Computed values

r2SCAN meta-GGA run on amorphous InGaZnO_x (In/Ga/Zn molar ratio 1/1/4), In atom (bonded to 6 O at 2.09 to 2.41 Å), defect-free, quenched sample 2 (remark: such values missed their lab check, which had only other elements; a learned potential made the glass) finished: indium-115 quadrupolar coupling C_Q = -114 MHz, quadrupolar asymmetry = 0.80
LAK on r²SCAN geometries run on amorphous In-Ga-Zn oxide (In:Ga:Zn = 5:1:3), In atom (bonded to 5 O; 3.70 Å from the defect) at an O vacancy holding two H (charge +2; as one H on metal and a hydroxyl; the missing O was bonded to 3 In and 1 Ga; nearest metals Ga at 1.8 Å, In at 2.3 Å, In at 2.3 Å, In at 2.3 Å and In at 3.5 Å) (remark: such values missed their lab check, which had only other elements; a learned potential made the glass) finished: indium-115 quadrupolar coupling C_Q = -293 MHz
LAK on r²SCAN geometries run on amorphous InGaZnO_x (In/Ga/Zn molar ratio 10/1/1), In atom (with a share of the trapped electrons; neighbours O at 2.16, 2.17, 2.35 and 2.48 Å; nearest metal Zn at 2.57 Å; 2.58 Å from the defect) at interstitial H (charge -1; as a hydroxyl; nearest metals In at 2.6 Å, Ga at 2.6 Å, Ga at 2.8 Å, In at 2.8 Å and In at 3.1 Å) (remark: such values missed their lab check, which had only other elements; a learned potential made the glass; it may ionize in a larger cell; metals trap two of the electrons, and in HSE06 such forms are almost never as stable as charge +1; includes a lasting rearrangement of the glass) finished: indium-115 quadrupolar coupling C_Q = -392 MHz, quadrupolar asymmetry = 0.29
r2SCAN meta-GGA run on amorphous In-Ga oxide (In:Ga = 3:1), In atom (bonded to 6 O at 2.13 to 2.60 Å), defect-free, quenched sample 2 (remark: such values missed their lab check, which had only other elements; a learned potential made the glass) finished: indium-115 quadrupolar coupling C_Q = 263 MHz, quadrupolar asymmetry = 0.28
HSE06 on r²SCAN geometries run on a-InGaZnO4 obtained at a quenching rate of 270 K ps⁻¹, In atom (bonded to 4 O and 1 H; to 5 O without the defect; 2.17 Å from the defect) at an O vacancy holding two H (charge 0; as two H on metals; the missing O was bonded to 2 In, 1 Ga and 1 Zn; nearest metals Ga at 1.8 Å, In at 2.2 Å, In at 2.3 Å, Zn at 2.3 Å and In at 3.6 Å) (remark: such values missed their lab check, which had only other elements; a learned potential made the glass) finished: indium-115 quadrupolar coupling C_Q = -86 MHz
LAK on r²SCAN geometries run on amorphous In-Ga-Zn oxide (In:Ga:Zn = 4:2:3), In atom (bonded to 7 O; 3.71 Å from the defect) at an O vacancy holding one H (charge -1; as H on metal; the missing O was bonded to 2 In and 2 Zn; nearest metals Zn at 1.8 Å, Zn at 1.9 Å, In at 2.1 Å, In at 2.5 Å and Zn at 3.6 Å) (remark: such values missed their lab check, which had only other elements; a learned potential made the glass; it may ionize in a larger cell; metals trap two of the electrons, and in HSE06 such forms are almost never as stable as charge +1) finished: indium-115 quadrupolar coupling C_Q = -98 MHz
HSE06 on r²SCAN geometries run on amorphous In2O3, In atom (bonded to 6 O at 2.11 to 2.52 Å), defect-free, quenched sample 4 (remark: such values missed their lab check, which had only other elements; a learned potential made the glass) finished: indium-115 quadrupolar coupling C_Q = -197 MHz
LAK on r²SCAN geometries run on amorphous InGaZnO_x (In/Ga/Zn molar ratio 3/1/1), In atom (with a share of the trapped electrons; neighbours O at 2.10, 2.16, 2.16, 2.18 and 2.52 Å; nearest metal Ga at 3.19 Å; 2.14 Å from the defect) at an O vacancy (charge 0; the missing O was bonded to 3 In and 1 Ga; nearest metals In at 2.1 Å, In at 2.1 Å, Ga at 2.2 Å, In at 2.4 Å and In at 2.6 Å) (remark: such values missed their lab check, which had only other elements; a learned potential made the glass; it may ionize in a larger cell) finished: indium-115 quadrupolar coupling C_Q = -167 MHz, quadrupolar asymmetry = 0.77
r2SCAN meta-GGA run on amorphous In-Ga-O with In:Ga = 1:1, In atom (bonded to 5 O and 1 H; to 6 O without the defect; 1.96 Å from the defect) at an O vacancy holding one H (charge +1; as H on metal; the missing O was bonded to 3 In and 1 Ga; nearest metals Ga at 1.9 Å, In at 2.2 Å, In at 2.5 Å, In at 2.8 Å and In at 3.2 Å) (remark: such values missed their lab check, which had only other elements; a learned potential made the glass) finished: indium-115 quadrupolar coupling C_Q = -285 MHz, quadrupolar asymmetry = 0.34
HSE06 on r²SCAN geometries run on amorphous In-Ga-Zn oxide (In:Ga:Zn = 2:2:1), In atom (bonded to 6 O at 2.10 to 2.27 Å), defect-free, quenched sample 7 (remark: such values missed their lab check, which had only other elements; a learned potential made the glass) finished: indium-115 quadrupolar coupling C_Q = -210 MHz
LAK on r²SCAN geometries run on amorphous In-Zn-O with In:Zn = 1:1, In atom (bonded to 6 O; 3.81 Å from the defect) at interstitial H (charge -1; as H on metal; nearest metals Zn at 1.7 Å, Zn at 1.8 Å, In at 2.8 Å, Zn at 2.9 Å and Zn at 3.1 Å) (remark: such values missed their lab check, which had only other elements; a learned potential made the glass; usually not the lowest form at this charge) finished: indium-115 quadrupolar coupling C_Q = 99 MHz
HSE06 on r²SCAN geometries run on amorphous In-Ga-Zn oxide (In:Ga:Zn = 2:1:1), In atom (bonded to 6 O at 2.10 to 2.34 Å), defect-free, quenched sample 2 (remark: such values missed their lab check, which had only other elements; a learned potential made the glass) finished: indium-115 quadrupolar coupling C_Q = -109 MHz